RPBE ΔSCF on r2SCAN+rVV10 geometries run on Ru(0001)-(2×2) with 0.25 ML of O in hcp sites, surface Ru atom (bonded to 9 Ru, and to C of the adsorbate; 1.2 Å below the adsorbate-free surface's top heavy atom) beside reacted ZnMe2 (split into CH3Zn (on Ru) and CH3 (on Ru)), surface coverage 0.99 nm⁻² (remark: its lab check passed, but had no case like this; other products may be lower) finished: Ru 3d5/2 BE (vs. EF, one-point calibration to experiment) = 279.64 eV, ΔBE(Ru 3d5/2) vs. the substrate peak = -0.36 eV
harmonic transition-state theory on RPBE//rev-vdW-DF2 run on reaction Zr(CH3O)(MeCp)2(CH2)* → Zr(CH3O)(MeCp)2* + CH2* on Al-terminated D023-ZrAl3(110) (remark: no saddle, and the path may rise further) finished: log₁₀ of the forward rate constant kf (s⁻¹) at 200 °C = 3.2, log₁₀ of the forward rate constant kf (s⁻¹) at 300 °C = 4.9, log₁₀ of the forward rate constant kf (s⁻¹) at 400 °C = 6.2, log10 of the reverse rate constant in s⁻¹ at 300 °C, per site at unit coverages = 0.4
rev-vdW-DF2 run on CH3CH2O on N(CH3)2-precovered Mo(110) (4.5 N(CH3)2/nm²), cell cross-section 1.12 nm^2 (remark: the layer rearranges into a higher form than its reference, and a lower one may exist) finished: sum of net atomic Bader charges over the adsorbate = -0.66 e, work function change upon adsorption, ΔΦ = -0.16 eV, top harmonic vibrational frequency of the adsorbed species = 3035 cm-1
rev-vdW-DF2 run on CO adsorbed on Al/Co-terminated CoAl(110) precovered with 13.2 Al per nm², 0.91 nm² cell finished: sum of net atomic Bader charges over the adsorbate = -2.46 e, work function change upon adsorption, ΔΦ = -0.03 eV, top harmonic vibrational frequency of the adsorbed species = 767 cm-1
r2SCAN+rVV10 run on zb-AlN supercell whose cation sublattice is 8.33% silicon and whose anion sublattice is 8.33% carbon, unstressed, disorder represented by a single Al44Si4C4N44 quasirandom cell finished: average volume per cation = 20.80 Å3
PBEsol on HSE06 geometries run on corundum (Al2O3), calcium–chlorine complex (Ca_Al–Cl_O), charge +1, spin 1/2, about C1 symmetry, nucleus: Al with 6 O at 1.80 to 2.04 Å, 2.01 Å from the atom with the most spin finished: e²qQ/h of ²⁷Al = 5.40 MHz, N↑ − N↓ in the atom's Voronoi cell = -0.005 electrons
GGA-PBEsol run on adsorbed Mo monomer on Al(111) stretched biaxially by 3% (remark: not checked against measurements; functionals disagree on its spin) finished: Ed (hopping, easiest direction) = 0.687 eV, barrier for replacement of a surface-layer atom by the adatom (exchange process) = 0.124 eV
HSE06 on r2SCAN geometries run on siloxane-bridged bare quartz SiO2(0001) (α phase), one impact of a neutral 50 eV Ar atom, incident along the normal, aimed at a point 0.1 Å from the highest Si atom, on a line that passes 1.57 Å from O at the top and 1.51 Å from O 0.1 Å below the top, slab at 0 K, at the moment of the greatest force on the projectile (remark: not checked against measurements; one trajectory, not a mean) finished: E_pot − E_pot(slab at rest, projectile at ∞) = 29.80 eV
HSE run on diamond cubic Si, indium–nickel complex (In_Si–Ni_i), total magnetic moment 1 μB for q = 0 and 0 μB for q = -1, metastable configuration at q = -1 finished: (0/1-) acceptor level above the valence band = 0.79 eV, (0/1-) acceptor level below the conduction band = 0.35 eV
r²SCAN run on chlorine incorporated in place of oxygen in the amorphous In2O3 network, site: O, original coordination: 4 In (2.10, 2.18, 2.21, 2.22 Å) (remark: a learned potential made the glass; not checked against measurements; one site in one model; includes a lasting rearrangement of the glass) finished: reaction energy ΔE for V_O (charge +2) + ½Cl2 → filled site (charge +1) with EF at the conduction band minimum (negative if favourable) = -0.92 eV
r2SCAN+rVV10 run on parallel-plate capacitor of wurtzite-type Al0.67Sc0.33N(0001) with both Mo(110) plates grounded, 8 cation planes thick, ordered alloy with zigzag chains of the rarer cation, bcc Mo strained to fit the film, single domain, with 1/3 F added for each outermost cation at its top interface, polarized toward the top interface, at the interface that the polarization points toward (remark: not checked against measurements) finished: areal density of contacts between fluorine in the film and molybdenum in the electrode = 7.2 per nm², minimum distance between F in the film and Mo in the electrode = 2.13 Å, ⟨d⟩ of F(film)–Mo(electrode) contacts = 2.22 Å, areal density of contacts between scandium in the film and molybdenum in the electrode = 12.1 per nm², minimum distance between Sc in the film and Mo in the electrode = 2.85 Å, ⟨d⟩ of Sc(film)–Mo(electrode) contacts = 3.54 Å
PBE0-D4//rev-vdW-DF2 run on solid Zr2(C6H15NSi)2(NMe2)4 (C6H15NSi has SMILES CC(C)(C)[Si](C)(C)[N-2]), molecular solid crystallizing in P21/c, primitive cell containing 2 formula units (remark: the same calculation in rev-vdW-DF2 missed its lab check on differences between like compounds; melting and decomposition are ignored; this method overstates metal-organics' vapor pressures, on average over tenfold) finished: log10(p_vap/Pa) at 25 °C = -1.2, log10(p_vap/Pa) at 125 °C = 4.2, log10(p_vap/Pa) at 175 °C = 5.9, log10(p_vap/Pa) at 225 °C = 7.3
harmonic transition-state theory on rev-vdW-DF2 run on reaction Co(tmeda)Cl2* → Co(CH3N(CH2)CH2CH2N(CH3)CH3)Cl2* + H* on Co/Si-terminated CoSi(100) precovered with 2.6 N(CH3)2 per nm², 1.56 nm² cell, tmeda: tetramethylethylenediamine (remark: this method missed its lab check on clean surfaces' barriers; the barrier may be far too high, as the path may not begin at the reactant's lowest pose; any barrier to entering the layer is left out; may be too fast, as any rise to the separated fragments isn't counted) finished: log10 of the unblocked reaction probability per gas-surface encounter at 300 °C (no blocking by the layer) = -2.2
binary-encounter-Bethe (BEB) theory on G0W0 levels//ωB97X-D3(BJ) run on gaseous TiCl3(NSi2H6), name: trichloro(disilylamido)titanium (remark: not checked against measurements) finished: kiz (Maxwellian, Te = 2 eV) = 4.1e-16 m³/s, kiz (Maxwellian, Te = 3 eV) = 4.2e-15 m³/s, kiz (Maxwellian, Te = 5 eV) = 3.1e-14 m³/s, kiz (Maxwellian, Te = 10 eV) = 1.7e-13 m³/s
r2SCAN+rVV10 run on near-interface V_N–F complex for h-BN on single-layer WSe2, 1.9 Å into the h-BN from interface 1 (remark: one site in one model; shallow levels aren't counted; includes a wider rearrangement of the stack; its depth differs with its charge) finished: lowest-energy charge state throughout the monolayer WSe2 gap = 0.00 e
RPBE ΔSCF on r2SCAN+rVV10 geometries run on bare NiSi(010), in the setting Pnma, whose b is the shortest axis, C atom (bonded to O and Co, and to Ni of the surface; one of 2 alike) of intact adsorbed dicobalt hexacarbonyl tert-butylacetylene, coverage 0.44 per nm² (remark: its lab check passed, but had no case like this; the thin slab distorts; the surface is metastable, as it has a lower form; partly dissociated, with a bond stretched by over 18%; a bond of the surface opens) finished: C 1s BE (vs. EF, one-point calibration to experiment) = 285.58 eV
ωB97M-V//ωB97X-D3(BJ) run on the gas-phase dissociative electron attachment e⁻ + Zr(GeH3)(NMe2)3 → Zr(NMe2)3 + GeH3⁻ (remark: not checked against measurements) finished: thermodynamic threshold energy at 0 K = 1.29 eV
HISS run on interstitial H in amorphous In-Sn-Zn oxide (In:Sn:Zn = 1:1:1) (remark: a learned potential made the glass; not checked against measurements; some of its traps are shallow in r2SCAN, and may ionise in a larger cell) finished: σ[ε(+1/-1)] over samples, each charge at its lowest-energy site = 0.28 eV
DD-PBE0 on HSE06 geometries run on monoclinic HfO2 (P21/c), zirconium–vacancy complex (Zr_Hf–Va_O), charge -1, spin 1/2, on the O site with 4 Hf at a mean 2.20 Å, about C1 symmetry, nucleus: Hf with 6 O at 2.02 to 2.28 Å, 3.28 Å from the atom with the most spin finished: N↑ − N↓ in the atom's Voronoi cell = 0.064 electrons
r2SCAN+rVV10 run on suspended 6-cation-layer-thick TiO2 membrane cut parallel to the (101) plane of anatase (I41/amd), 1 Al_Ti and 1 H_i in a bare 2×1 cell of 39 Å², dopants in the innermost layers (remark: not checked against measurements) finished: solution energy (taking up corundum and H2O and giving off rutile TiO2) = 0.064 eV per Al, vacuum-level step change abs(ΔE_vac(doped) − ΔE_vac(undoped)) = 0.03 eV
detailed balance with unit sticking on rev-vdW-DF2 run on Al(C2H5)2Cl adspecies on the Al termination of NiAl(100) (remark: this method missed its lab check on binding energies; some starts fell apart, so it may be short-lived) finished: log10 of the desorption rate constant in s⁻¹ at 200 °C = -3.9, log10 of the desorption rate constant in s⁻¹ at 300 °C = -0.2, log10 of the desorption rate constant in s⁻¹ at 400 °C = 2.4
LAK on r2SCAN geometries run on amorphous oxide of Ga and Zn in the atomic ratio 5:1, O atom (bonded to 3 Ga; 3.73 Å from the defect) at interstitial H (charge -1; as a hydroxyl; nearest metals Ga at 2.3 Å, Ga at 2.5 Å, Ga at 2.6 Å, Zn at 2.7 Å and Ga at 2.9 Å) (remark: such values missed their lab check; a learned potential made the glass; metals trap two of the electrons) finished: ¹⁷O quadrupole coupling C_Q (eQV_zz/h) = 5.17 MHz
r2SCAN molecular dynamics run on clean (10-10) surface of GaN, recoil ejection of Ga from the surface, single recoil event of 10.3 eV, Ga knocked outward at 0° to the surface normal, starting 0.26 Å below the highest atom, 3 Ga-N bonds to the substrate, 0.99 nm² supercell at 0 K finished: ΔE_pot(t = 9.87 fs) = 1.00 eV, ΔE_pot(t = 21.14 fs) = 3.02 eV, ΔE_pot(t = 34.19 fs) = 4.66 eV, ΔE_pot(t = 46.35 fs) = 5.15 eV, ΔE_pot(t = 62.44 fs) = 6.12 eV, ΔE_pot(t = 79.28 fs) = 7.09 eV
DD-r2SCAN run on anatase (TiO2), vacant titanium site (Va_Ti), total magnetic moment 2 μB for q = 0 and 1 μB for q = -1, metastable configuration at q = -1 (remark: one charge is never the lowest (negative U); the host also self-traps holes; from an extrapolated curve; such barriers missed their lab check, and real ones can be far lower) finished: classical hole-capture energy barrier from the crossing of the configuration-coordinate curves, initial charge -1 = 0.12 eV, nonradiative hole capture barrier in the Marcus approximation, charge state -1 before capture = 0.05 eV